TaSi2 [P6222], chlorine at an interstitial site by r2SCAN (remark: a host atom left its site as it relaxed; another form has nearly the same energy) → Ω_rel (supercell size: 243 sites) 21.6 Å³, shortest defect–Si distance 2.20 Å, Bader charge on the Cl point-defect atom -1.14 e